| Crystal | Symmetry | Case | Theory | Remark | Result |
|---|---|---|---|---|---|
| ordered Sn0.5Ge0.5 | No. 51 | - | DFT (PBEsol) | - | density of states within about 0.2 eV of the Fermi energy 0.099 states/eV per atom |
| O4 Sn1 W1 | No. 65 | (100) surface, 13.6 Å film | DFT (PBEsol) | - | density of states within about 0.2 eV of the Fermi energy 0.262 states/eV per atom |
| Fe4Co | I4/mmm | (001) surface, 14.1 Å film | WC | - | density of states within about 0.2 eV of the Fermi energy 1.082 states/eV per atom; spin polarization near the Fermi level -32.57 %; largest single-site spin moment (m_max) 2.850 μB |
| ordered Ta0.5Nb0.5SeTe | No. 8 | 2D slab, 2 layers | PBE+D3(BJ) | - | density of states within about 0.2 eV of the Fermi energy 0.834 states/eV per atom |
| Mo3 Nb2 | No. 12 | (100) surface, 6.5 Å film | DFT (PBEsol) | - | density of states within about 0.2 eV of the Fermi energy 1.172 states/eV per atom |
| Fe1 Mn1 Pd1 Si1 | No. 216 | - | PW91 | - | density of states within about 0.2 eV of the Fermi energy 0.424 states/eV per atom; mean Fermi velocity ⟨v_F⟩ 4.233 10⁵ m/s; spin polarization near the Fermi level 52.41 %; largest single-site spin moment (m_max) 3.126 μB |
| C3 Nb1 Ta2 | No. 71 | (010) surface, 6.7 Å film | DFT (PBE) | - | density of states within about 0.2 eV of the Fermi energy 0.370 states/eV per atom |
| N3 Nb2 | No. 164 | - | DFT (PBEsol) | - | density of states within about 0.2 eV of the Fermi energy 0.359 states/eV per atom |
| TiAs | P63/mmc | (11-20) surface, 7.3 Å film | r²SCAN+rVV10 | - | density of states within about 0.2 eV of the Fermi energy 0.795 states/eV per atom |
| RhAl3 | P4/mmm | - | DFT (PBEsol) | - | density of states within about 0.2 eV of the Fermi energy 0.394 states/eV per atom; mean Fermi velocity ⟨v_F⟩ 7.196 10⁵ m/s |
| Ag1 Th2 | - | film with its surfaces parallel to the (101) planes, about 9 Å thick, with Zn for the outermost Ag | DFT (PBEsol) | - | density of states within about 0.2 eV of the Fermi energy 1.385 states/eV per atom |
| Co1 Ge1 Pt1 Si1 | No. 99 | (110) surface, 4.6 Å film | DFT-LDA | - | density of states within about 0.2 eV of the Fermi energy 0.849 states/eV per atom |
| Bi1 Na1 Y1 | No. 139 | - | DFT (PBE) | - | density of states within about 0.2 eV of the Fermi energy 0.448 states/eV per atom; shear modulus (VRH average) 25.23 GPa; Young's modulus E in the Hill approximation 61.32 GPa; elastic stiffness coefficient c11 73.80 GPa; elastic stiffness coefficient c12 35.42 GPa; elastic stiffness coefficient c13 12.46 GPa |
| Ag1 In1 | No. 12 | (100) surface, 9.8 Å film | vdW-DF-C09 | doubtful | density of states within about 0.2 eV of the Fermi energy 0.330 states/eV per atom |
| Co1 Ni1 Si2 | No. 26 | (010) surface, 11.6 Å film | DFT-LDA | - | density of states within about 0.2 eV of the Fermi energy 0.502 states/eV per atom |
| fcc Al | - | (001) surface, 6.1 Å film | DFT (r2SCAN) | doubtful | density of states within about 0.2 eV of the Fermi energy 0.308 states/eV per atom |
| ordered PdGe0.5Si0.5 | No. 11 | - | DFT (PBE) | - | density of states within about 0.2 eV of the Fermi energy 0.287 states/eV per atom |
| full-Heusler Co2FeSi | - | (110) surface, 4.0 Å film | DFT (PBE) | doubtful | density of states within about 0.2 eV of the Fermi energy 0.814 states/eV per atom |
| 1T-NiTe2 | - | - | DFT-LDA | - | density of states within about 0.2 eV of the Fermi energy 0.575 states/eV per atom; mean Fermi velocity ⟨v_F⟩ 5.596 10⁵ m/s |
| Ag2SnTe3 | Imm2 | (100) surface, 9.1 Å film | DFT (PBEsol) | doubtful | density of states within about 0.2 eV of the Fermi energy 0.143 states/eV per atom |
| ordered Sn1.5Ge0.5C | No. 156 | - | DFT (PBE) | - | density of states within about 0.2 eV of the Fermi energy 0.229 states/eV per atom |
| Co1 Re3 | - | film with its surfaces parallel to the (10-10) planes, about 9 Å thick, with W for the outermost Re | DFT-LDA | - | density of states within about 0.2 eV of the Fermi energy 1.107 states/eV per atom |
| Ag1 Au4 | No. 71 | (001) surface, 14.7 Å film | DFT (PBE) | - | density of states within about 0.2 eV of the Fermi energy 0.283 states/eV per atom |
| Ag1 Au1 Pd2 Sn2 | No. 164 | (10-10) surface, 4.0 Å film | DFT-LDA | - | density of states within about 0.2 eV of the Fermi energy 0.476 states/eV per atom |